DFT results

formula & symmetry & system & functional & remark & result \\
\hline
HfZr & P$\bar{6}$m2 & +2% isotropic strain within the (0001) plane & LDA & - & lowest optical phonon at the zone centre (negative if imaginary) 78.20 cm⁻¹ \\
Cu6Sn & R-3m & - & r²SCAN & - & density 9.144 g/cm³; mean distance to the nearest neighbour 2.458 Å; lattice constant a 4.159 Å; lattice constant c 18.18 Å; mean distance from the Sn site to its 8 nearest neighbours 2.612 Å \\
NaZnCdInS$_{4}$ & P1 & P1-type order, 80% pairs of dissimilar atoms & HSE & - & volume 24 Å³ per atom \\
K$_{2}$YAsO$_{4}$ & P2/m & - & LDA & doubtful: it includes the strain energy of another functional's geometry & energy of formation -2.2 eV per atom \\
Ca$_{4}$Sn$_{2}$S$_{3}$O$_{5}$ & Pm & -0.5% isotropic strain within the (001) plane & HSE & - & longest distance from Ca to its first shell of neighbours 2.766 Å; strain normal to the (001) plane 0.391 % \\
Ti$_{2}$V$_{2}$Cu$_{3}$ & P3m1 & - & r2SCAN+SOC & - & density of states within about 0.2 eV of the Fermi level 1.287 states/eV per atom \\
Cd$_{3}$ZnS$_{2}$Te$_{2}$ & R3m & - & GGA-PBEsol & - & energy of formation -0.5 eV per atom \\
LaGaH$_{6}$ & R$\bar{3}$m & - & optB86b-vdW & - & volume 9 Å³ per atom \\
GaAlBAs3 & Cm & - & PET-OMAD-S (machine-learned potential) & - & energy of formation -0.1 eV per atom \\
MgPb$_{3}$S$_{2}$SeTe & I4mm & - & SCAN+rVV10 & - & theoretical band gap 0.9 eV \\
Sr$_{2}$Pt$_{6}$Si & C2/m & +3% uniaxial deformation along [100] & r²SCAN & - & density of states within about 0.2 eV of the Fermi level 0.301 states/eV per atom; energy relative to the unstrained cell 7.723 meV/atom; uniaxial stress, positive in tension 4.388 GPa \\
HfTiNi$_{2}$Si$_{2}$ & R3m & -0.5% isotropic strain within the (0001) plane & GGA-PBEsol & - & mean electron mass 0.72 electron masses \\
Hf$_{2}$FePtSb$_{2}$ & I$\bar{4}$2d & -2.4% isotropic strain within the (001) plane & GGA-PBEsol & - & mean electron mass 1.82 electron masses \\
TiNb$_{3}$Co$_{7}$Ni & R3m & - & PET-OMat-S (machine-learned potential) & - & energy of formation -0.2 eV per atom \\
Ti2Cl3Br3 & Amm2 & - & rev-vdW-DF2 & - & volume 26 Å³ per atom \\
Ge$_{2}$SSe & Pmn2$_{1}$ & -0.8% isotropic strain within the (010) plane & rev-vdW-DF2 & - & volume 22 Å³ per atom \\
Mn$_{3}$Pt$_{4}$Ni & Cmmm & +3.6% uniaxial deformation along [100] & MACE-MPA-0 (machine-learned potential) & - & volume 15 Å³ per atom \\
PdSiS$_{2}$Te & C2/m & - & rev-vdW-DF2 & - & energy of formation -0.4 eV per atom \\
MnFe$_{3}$PtNi & Pm & - & GGA-PBEsol & - & mean distance from the Pt site to its 12 nearest neighbours 2.581 Å \\
Ti$_{5}$Co$_{4}$Pt & P4/mmm & - & r2SCAN+rVV10 & - & density of states within about 0.2 eV of the Fermi level 0.761 states/eV per atom; spin polarisation near the Fermi level 34.24 %; largest spin moment on one atom 1.455 μB \\
Ca2LaInS4 & P2/m & +1.2% biaxial strain in the (001) plane & GGA-PBEsol & - & energy relative to the unstrained cell 1.437 meV/atom; mean in-plane stress, positive in tension 0.814 GPa \\
NiTa2Br12 & P-1 & - & r2SCAN+rVV10 & - & energy of formation -1.2 eV per atom \\
In$_{3}$Ga$_{3}$PAs$_{5}$ & R3 & under uniaxial strain of +1% in the [0001] direction, other dimensions fixed & HSE & - & theoretical band gap 0.4 eV \\
Mo$_{2}$RuTe$_{4}$ & P$\bar{1}$ & - & r²SCAN & doubtful: the gap is so narrow that the bands may be inverted & mean electron mass 0.31 electron masses \\